First-principles data

We ran PET-OMAD-S (machine-learned potential) on S replacing As (site 2 of 2) in ordered In0.4Al0.6As0.8Sb0.2 (No. 119) (substituted fraction x = 1/12) and found that its ΔE_sub is -0.5 eV.
We ran r²SCAN+SOC on Ti2TaW2Mo4 (No. 12) and found that its D(E) averaged from about 0.2 eV below to about 0.2 eV above E_F is 0.735 states/eV per atom.
When Ti replacing Al (site 1 of 2) in barium aluminum tantalate (No. 166) (substituted fraction x = 1/4) is calculated with DFT-PBEsol, the ΔE_sub is 0.0 eV.
When ordered Sn1.25Si0.75GeC (No. 8) is calculated with DFT (LDA), the D(E) averaged from about 0.4 eV below to about 0.4 eV above E_F is 0.095 states/eV per atom.
We ran DFT-PBEsol on Ti replacing Sc (12-fold site) in Sc6Sn2Si (No. 157) (substituted fraction x = 1/18) and found that its D(E) averaged from about 0.4 eV below to about 0.4 eV above E_F is 1.309 states/eV per atom, its degree of spin polarisation around E_F is -2.32 %, its net spin magnetization integrated over the cell is 2.808 μB and its max. atomic spin moment m_s is 0.479 μB.
We ran DFT-HSE06 on BaMnAs2O8(100) (No. 12) (8.1 Å slab) (remark: not the ground state) and found that its average nearest-neighbor distance is 1.774 Å, its distance between the top and bottom atomic planes of the slab is 7.690 Å and its smallest interatomic separation is 1.658 Å.
We ran v2-sregTM on PtBi2Se (No. 166) and found that its D(E) averaged from about 0.4 eV below to about 0.4 eV above E_F is 0.490 states/eV per atom.
When C40 titanium disilicide(0001) (No. 180) (10.9 Å slab) is calculated with DFT-r2SCAN, the electron work function is 3.7 eV. Measurements on TiSi2 (Fddd) find a work function of 4.1 eV.
We ran DFT-r2SCAN on V2CuPtPd12 (No. 139) and found that its mean atomic volume is 14 Å³ per atom.
We ran DFT-PBEsol on In7Al28As12S2Sb21 (P1) (far pair) and found that its calculated E_gap (HOMO-LUMO) is 0.000 eV.
When a neutral vacancy on the Bi sublattice (site 1 of 2) in BiTe2 (No. 12) (36-atom host supercell) is calculated with HSE06+D3(BJ), the calculated widest gap in the density of states around E_F is 0.723 eV and the calculated E_gap (HOMO-LUMO) is 0.000 eV.
When Ti4W(001) (No. 11) (13.8 Å slab) is calculated with EAM (force field), the surface formation energy is 1.5 J/m².
When HfNiGe2(100) (No. 31) (7.8 Å slab) is calculated with DFT (LDA), the D(E) averaged from about 0.2 eV below to about 0.2 eV above E_F is 0.577 states/eV per atom.
When Te replacing Se (site 8 of 8) in TaW2MoSe8 (No. 8) (dopant: Te, 12.5%) is calculated with rVV10, the D(E) averaged from about 0.4 eV below to about 0.4 eV above E_F is 0.301 states/eV per atom.
We ran HISS on In2AlAs3(110) (No. 20) (11.3 Å slab) and found that its electron affinity (EA) is 3.6 eV.
We ran DFT-r2SCAN on Ti3Mo5(010) (No. 12) (6.7 Å slab) and found that its average nearest-neighbor distance is 2.655 Å, its distance between the top and bottom atomic planes of the slab is 4.610 Å and its smallest interatomic separation is 2.635 Å.